DFT results

formula & case & method & remark & result \\
\hline
cubic BN (F-43m) with Zn/(Zn+B) = 6.25% (5.3×10²¹ cm⁻³) & periodic doping, neutral charge state, lattice vectors held at pristine r2SCAN values, -43m symmetry at the dopant & r2SCAN & not checked against measurements; the moment in the relaxation may come from a coarse k-mesh & net magnetisation per impurity atom 0.92 Bohr magnetons \\
cubic SiC (3C, F-43m) with 3.12% of the silicon atoms replaced by manganese (1.5×10²¹ cm⁻³) & periodically doped with neutral impurities, r2SCAN cell parameters from before doping, excluding SOC & HSE06 on r2SCAN geometries & not checked against measurements & net magnetisation per impurity atom 3 Bohr magnetons; spin magnetic moment at the Mn site 3.34 Bohr magnetons; magnetic moment on the neighbours of Mn -0.44 Bohr magnetons \\
O-substituted AlP (F-43m, 3.12% O occupancy on the P site, 7.6×10²⁰ cm⁻³) & neutral dopants in a periodic supercell, lattice constants fixed at the undoped r2SCAN values, 3m site symmetry, without SOC & HSE06 on r2SCAN geometries & not checked against measurements & net magnetisation per impurity atom 1 Bohr magnetons; spin magnetic moment at the O site 0.05 Bohr magnetons; magnetic moment on the neighbours of O 0.16 Bohr magnetons \\